DFT results

Formula  Space group  System  Method  Remark  Result
Cd<sub>2</sub>CuO<sub>8</sub>P<sub>2</sub>(001) slab  P-1, No. 2  19.5 Å film  HISS  -  magnetic moment 0.08 μ_B/atom
intermetallic NbCuSn(010) slab  Pnma, No. 62  3.9 Å film  DFT (r2SCAN)  -  surface energy γ 1.47 J m-2
Ba2Rh  P-3m1  -  HISS  doubtful  electronic DOS in a window of about ±0.2 eV centered on the Fermi energy 0.535 states/eV per atom
intermetallic Ni<sub>3</sub>Zn  I4/mmm, No. 139  neutral Ni vacancy defect (v<sub>Ni</sub>) (site 3 of 3), 32-atom cell, Ni-rich  r2SCAN+rVV10  doubtful: it includes the strain energy of another functional's geometry  E<sub>f</sub> 1.55 eV
Cd<sub>4</sub>MgS<sub>3</sub>Te<sub>2</sub>  I-4m2, No. 119  -  WC  -  conduction-band effective mass 0.11 m_e
actinium iron lead oxide AcFePb<sub>2</sub>O<sub>6</sub>  R3, No. 146  -  LAK  -  largest local magnetic moment (spin contribution) 4.136 Bohr magnetons
sulphotsumoite (Bi<sub>3</sub>STe<sub>2</sub>)  -  Au-on-Bi substitution (Au<sub>Bi</sub>) (next to 3 S), 1 in 18  rVV10  -  energy of substitution 1.59 eV
molybdenum arsenide MoAs  P-6m2, No. 187  (11-20) surface, 8.3 Å film  rMS-RPBEl  -  electronic DOS in a window of about ±0.2 eV centered on the Fermi energy 0.812 states/eV per atom
Li2SnS2Se  Cmc21  -  DFT-PBEsol  -  formation energy from the elements -0.88 eV/atom
NbPd4  I4/m  (100) surface, 15.6 Å film  WC  -  vacuum work function 4.28 eV
rubidium yttrium indium iodide RbYIn<sub>2</sub>I<sub>6</sub>  R3, No. 146  -  DFT (LDA)  -  harmonic average of the effective mass of holes over crystal directions 0.600 m_e
MgAgCuIn  F-43m  Ga substituting for In, 1 in 8  hybrid DFT (HSE06)  doubtful: it includes the strain energy of another functional's geometry  energy of substitution 0.02 eV